- Hf-Co-Cu compound Hf3Co2Cu in #123, point defect Cd_Cu, substitution level 1/4: r2SCAN+rVV10 density of states within about 0.4 eV of the Fermi energy 0.587 states/eV per atom, degree of spin polarisation around E_F 34.52 %, net spin magnetic moment per cell 6.426 μB, highest spin moment of any atom 1.518 μB
- W3TaS7Se in #6, neutral point defect Cu_i, periodic cell with 24 atoms: r2SCAN+D3(BJ) density of states within about 0.4 eV of the Fermi energy 0.127 states/eV per atom
- Ta-Ag compound TaAg2 in #191: vdW-DF-C09 density of states within about 0.4 eV of the Fermi energy 0.375 states/eV per atom
- MnCo2Sn in Fm-3m, Ga substituting for Co, 25% Ga: DFT-PBEsol density of states within about 0.4 eV of the Fermi energy 0.556 states/eV per atom, degree of spin polarisation around E_F -19.16 %, net spin magnetic moment per cell 9.903 μB, highest spin moment of any atom 3.303 μB
- Sr-Au-Zn compound Sr2AuZn3 in #69, neutral point defect Au_i, periodic cell with 36 atoms: HISS density of states within about 0.4 eV of the Fermi energy 0.509 states/eV per atom
- TaAl2C2 (tantalum aluminum carbide) in #194, neutral point defect V_C, periodic cell with 40 atoms: DFT-PBEsol (remark: doubtful: the average over energy may be far from the value at the Fermi level itself, and can even change the other way) density of states within about 0.4 eV of the Fermi energy 0.250 states/eV per atom
- Hf5Si3 (hafnium silicide) in #193, point defect Lu_Hf (8-fold site), substitution level 1/20: hybrid DFT (HSE06) density of states within about 0.4 eV of the Fermi energy 0.360 states/eV per atom
- Ba-In-Ga compound BaIn4Ga3 in #123, neutral point defect Ga_In, periodic cell with 32 atoms: r2SCAN+D4+SOC density of states within about 0.4 eV of the Fermi energy 0.308 states/eV per atom
- K2LaRuO6 in Fm-3m, No. 225, Rb atom occupying a K lattice site, 1 out of 6: BLYP density of states within about 0.4 eV of the Fermi energy 0.494 states/eV per atom
- IrGe4 (iridium germanide) in #152, point defect Be_Ir, substitution level 1/6: DFT (r2SCAN) density of states within about 0.4 eV of the Fermi energy 0.262 states/eV per atom
- Sr-Ca-Zn compound SrCa3Zn2 in #99, neutral point defect V_Ca (13-fold site), periodic cell with 24 atoms: SG4 density of states within about 0.4 eV of the Fermi energy 0.899 states/eV per atom
- Ba-Sr-Ca compound BaSr4Ca8 in #12: r2SCAN-L density of states within about 0.4 eV of the Fermi energy 1.264 states/eV per atom
- hafnium(IV) telluride in #164, point defect Ta_Hf, 11.1% Ta doping, -2.4% biaxial strain in the (0001) plane: optB88-vdW density of states within about 0.4 eV of the Fermi energy 0.329 states/eV per atom
- Ta-Nb-Ru-Co compound TaNbRu4Co2 in #25, point defect Pb_Ta, substitution level 1/4: DFT (r2SCAN) density of states within about 0.4 eV of the Fermi energy 1.086 states/eV per atom
- Zr3N2 (zirconium nitride) in #71, neutral point defect V_N, periodic cell with 35 atoms: r2SCAN+SOC density of states within about 0.4 eV of the Fermi energy 0.445 states/eV per atom
- TiPdTe4 (titanium palladium telluride) in #164: mBEEF density of states within about 0.4 eV of the Fermi energy 0.584 states/eV per atom
- Ag-Cu-Al compound AgCu4Al3 in #51, point defect Cd_Ag, substitution level 1/4: hybrid DFT (HSE06) density of states within about 0.4 eV of the Fermi energy 0.199 states/eV per atom
- Ca3Mg4Ge4 (calcium magnesium germanide) in #12, point defect Al_Ge (6-fold site), substitution level 1/12: optPBE-vdW density of states within about 0.4 eV of the Fermi energy 0.214 states/eV per atom
- NbSe2 in P63/mmc: rev-vdW-DF2 density of states within about 0.4 eV of the Fermi energy 0.626 states/eV per atom
- RhAl6Ge2 in P31m: hybrid DFT (HSE06) density of states within about 0.4 eV of the Fermi energy 0.177 states/eV per atom
- Y4Au3Zn in P4/mmm, Ni substituting for Zn, 1 in 4: DFT-PBEsol density of states within about 0.4 eV of the Fermi energy 0.694 states/eV per atom
- Rh-Pt-Al compound RhPt3Al4 in #146, point defect Zn_Al (next to 6 Al, 5 Pt and 2 Rh), substitution level 1/16: vdW-DF-cx density of states within about 0.4 eV of the Fermi energy 0.422 states/eV per atom
- Rh-Sn compound Rh3Sn7 in #229, neutral point defect V_Sn (4-fold site), periodic cell with 40 atoms: DFT (r2SCAN) density of states within about 0.4 eV of the Fermi energy 0.347 states/eV per atom
- Ta-V-Ru compound Ta2VRu5 in #55, neutral point defect Ta_V, periodic cell with 32 atoms: DFT-PBEsol density of states within about 0.4 eV of the Fermi energy 0.561 states/eV per atom
- BaIn2Sb (barium indium antimonide) in #99, neutral point defect V_Sb, periodic cell with 32 atoms: HSE12s density of states within about 0.4 eV of the Fermi energy 0.307 states/eV per atom
- Ta-Cr compound Ta4Cr3 in #191: hybrid DFT (HSE06) density of states within about 0.4 eV of the Fermi energy 0.545 states/eV per atom
- Y2Ir4CuP3 (yttrium iridium copper phosphide) in #115, point defect S_P (4-fold site), substitution level 1/12: HSE12s (remark: doubtful: the average over energy may be far from the value at the Fermi level itself, and can even change the other way) density of states within about 0.4 eV of the Fermi energy 0.249 states/eV per atom
- CaIn6Sn in P4/mmm, neutral Ca vacancy, 32-atom cell: DFT (LDA) (remark: doubtful) density of states within about 0.4 eV of the Fermi energy 0.443 states/eV per atom
- Ge5Si7C4 in P1: DFT-PBEsol density of states within about 0.4 eV of the Fermi energy 0.144 states/eV per atom
- Hf-Zr-Cr compound HfZrCr4 in #216, neutral point defect Cr_Hf, periodic cell with 24 atoms: DFT-PBEsol density of states within about 0.4 eV of the Fermi energy 0.831 states/eV per atom, degree of spin polarisation around E_F 6.55 %, net spin magnetic moment per cell 0.227 μB, highest spin moment of any atom 1.135 μB
- FrAlGe (francium aluminum germanide) in #129, point defect As_Ge, substitution level 1/8: r2SCAN-L density of states within about 0.4 eV of the Fermi energy 0.140 states/eV per atom
- SnW3S7Se in #156: rev-vdW-DF2 density of states within about 0.4 eV of the Fermi energy 0.077 states/eV per atom